[LDA] AlB₂N₃ (I-4m2, No. 119), +1% (001) biaxial strain: energy relative to the unstrained cell = 2.834 meV/atom, mean in-plane stress, positive in tension = 6.230 GPa
[rev-vdW-DF2] alpha-OPb (P4/nmm, No. 129), -3% [001] uniaxial strain (remark: doubtful: the pseudopotential, basis or grid may have caused an error): energy relative to the unstrained cell = 1.410 meV/atom, uniaxial stress, positive in tension = -0.515 GPa
[r2SCAN] ordered Mg₀.₅Zn₀.₅Hf₀.₅Ti₀.₅N₂ (P2/m, No. 10), +1.2% (001) biaxial strain: energy relative to the unstrained cell = 4.398 meV/atom, mean in-plane stress, positive in tension = 5.487 GPa
[PET-OMAD-S (machine-learned potential)] SiSn (P63mc), +2% biaxial strain in the (0001) plane: energy relative to the unstrained cell = 7.790 meV/atom, mean in-plane stress, positive in tension = 2.271 GPa
[GFN1-xTB (tight binding)] Al₃As₂P (I-4m2, No. 119), -1% (001) biaxial strain: energy relative to the unstrained cell = 1.219 meV/atom, mean in-plane stress, positive in tension = -0.921 GPa
[PET-OMat-S (machine-learned potential)] CN (Pnnm), -4.5% biaxial strain in the (010) plane, other dimensions held: energy relative to the unstrained cell = 84.50 meV/atom, mean in-plane stress, positive in tension = -52.12 GPa
[CHGNet 0.3.0 (machine-learned potential)] ordered In₀.₂₅Ga₀.₇₅P₀.₂₅As₀.₇₅ (R3m, No. 160), +2% [1-100] uniaxial strain: energy relative to the unstrained cell = 0.875 meV/atom, uniaxial stress, positive in tension = 0.511 GPa
[MACE-MPA-0 (machine-learned potential)] SnSi5 (P3m1), +3% biaxial strain in the (0001) plane: energy relative to the unstrained cell = 18.60 meV/atom, mean in-plane stress, positive in tension = 4.215 GPa
[MACE-MPA-0 (machine-learned potential)] Nb₂Ni (I4/mcm, No. 140), ε_biax = +2.4% in the (100) plane, all other strains zero: energy relative to the unstrained cell = 22.73 meV/atom, mean in-plane stress, positive in tension = 9.055 GPa
[TM] AlBN₂ (P-4m2, No. 115), +1.5% (110) biaxial strain: energy relative to the unstrained cell = 4.784 meV/atom, mean in-plane stress, positive in tension = 6.446 GPa
[PBEsol] Ba3V2O8 (R-3m), -1% biaxial strain in the (0001) plane: energy relative to the unstrained cell = 1.231 meV/atom, mean in-plane stress, positive in tension = -1.290 GPa
[Tersoff (force field)] wurtzite GaN (P6₃mc, No. 186), strained +4.5% in shear between [11-20] and [1-100]: energy relative to the unstrained cell = 6.714 meV/atom, shear stress = 4.239 GPa